First-principles data

YPd4Cu2Si in R-3m, -0.75% (0001) biaxial strain / r2SCAN / density of states within about 0.2 eV of the Fermi energy: 0.436 states/eV per atom / energy relative to the unstrained structure: 1.116 meV atom⁻¹ / avg. in-plane stress (+ = tension): -1.637 GPa
Pd7Ge in Fm-3m / OFR2 / V/N: 15 Å³ per atom
Co3Zn2Pb in P-3m1 / r2SCAN+rVV10 / density of states within about 0.2 eV of the Fermi energy: 0.449 states/eV per atom
Co2Ga2Se5 in P-3m1 / BEEF-vdW / formation enthalpy: -0.3 eV per atom
Cs2AgCuTe2 in P-6m2 / mBEEF / m_h* (harmonic average over directions): 0.187 m0
Pt3IrGe4 in C2/m / PBEsol / Debye temperature from elastic wave velocities: 256.6 K
Fe7Co in Fm-3m / SevenNet-l3i5 (machine-learned potential) / V/N: 12 Å³ per atom
BaMn2PBi in I4mm / r2SCAN (remark: not the ground state; doubtful: it includes the strain energy of another functional's geometry) / formation enthalpy: -0.4 eV per atom
Ir6Pt in C2/m / PBEsol / Debye temperature from elastic wave velocities: 423.6 K
Zn2HgS2Te in I-4m2 / r2SCAN / electron band mass: 0.11 m0
LuOH in F-43m / MACE-MPA-0 (machine-learned potential) / lowest q = 0 optical phonon frequency ν_opt (minus sign if imaginary): 276.9 cm^-1
Fe5Ge7 in I4mm / LDA (remark: doubtful: it includes the strain energy of another functional's geometry) / formation enthalpy: -0.2 eV per atom
Mg4As2N in I4/mmm / PBEsol / lowest q = 0 optical phonon frequency ν_opt (minus sign if imaginary): 101.6 cm^-1
ZnNiPd6 in P4/mmm / r2SCAN / density of states within about 0.2 eV of the Fermi energy: 1.106 states/eV per atom / spin polarization near the Fermi level: -39.41 % / max. atomic spin moment m_s: 1.013 Bohr magnetons
Hf3AuN in Pm-3m, -2% (110) biaxial strain / r2SCAN / V/N: 16 Å³ per atom
C2H6Hg in P2_1/c, P = 2 GPa / rVV10 / theoretical E_g (direct): 3.650 eV
Sn2SeTe in Cm, -1% uniaxial strain parallel to [100] / B3LYP / theoretical E_g: 1.3 eV
SnGe5S2Se4 in C2/m / r2SCAN / V/N: 23 Å³ per atom
Li2Au2SeS in C2/m, +1% (010) biaxial strain / mBJ / theoretical E_g (direct): 2.322 eV
InGa7Se5S3 in P3m1, -4.5% (0001) biaxial strain / rev-vdW-DF2 / energy relative to the unstrained structure: 38.60 meV atom⁻¹ / avg. in-plane stress (+ = tension): -5.977 GPa
TaMoN2 in Pmm2 / PET-MAD-S 1.6 (machine-learned potential) / Hill shear modulus: 139.1 GPa / E_Hill: 350.9 GPa / Poisson's ratio (Voigt–Reuss–Hill average): 0.261 / isotropic aggregate V_P: 5.956 km/s / S-wave velocity of the polycrystalline material: 3.387 km/s / Debye temperature from elastic wave velocities: 512.9 K
Sr3Al2Ge2 in Immm, -2.25% (100) biaxial strain / LDA / density of states within about 0.2 eV of the Fermi energy: 0.298 states/eV per atom
TaRuCoNi in Pmmm / r2SCAN (remark: doubtful) / formation enthalpy: -0.3 eV per atom
Ba2AlSnAs in P2_1/m / MACE-MPA-0 (machine-learned potential) (remark: without LO-TO splitting) / highest-frequency Γ mode without LO–TO splitting: 339 cm^-1
FeCo2Sn in P4/mmm / OFR2 (remark: doubtful: it includes the strain energy of another functional's geometry) / formation enthalpy: 0.0 eV per atom
Fe3Pt2 in P6_3/mmc / PBEsol+SOC / density of states within about 0.2 eV of the Fermi energy: 1.035 states/eV per atom / max. atomic spin moment m_s: 3.092 Bohr magnetons / maximum on-site orbital magnetic moment (absolute value): 0.101 Bohr magnetons
Ge7Si4C3 in R3m, ε_biax = +2.4% in the (0001) plane, all other strains zero / vdW-DF-cx / density of states within about 0.4 eV of the Fermi energy: 0.078 states/eV per atom
Ir8Te5S7 in P1, +2.4% (001) biaxial strain / r2SCAN / unit-cell parameter a: 6.561 Å / cell parameter along the b axis: 6.733 Å / unit cell dimension c: 8.827 Å / D_calc: 10.22 g cm⁻³ / mean NN distance: 2.458 Å / shortest center-to-vertex distance in the Te coordination polyhedron: 2.544 Å
ordered inverse spinel Mg2TiO4 / PBEsol / theoretical E_g: 3.5 eV
CsRbV2N4 in F-43m / r2SCAN / formation enthalpy: -1.0 eV per atom
BaIrRhO6 in P-31m / r2SCAN / D_calc: 6.511 g cm⁻³ / mean NN distance: 2.029 Å / unit-cell parameter a: 5.294 Å / unit cell dimension c: 11.10 Å
SrAg2GeS2Se2 in P1, -1% (010) biaxial strain / r2SCAN / V/N: 24 Å³ per atom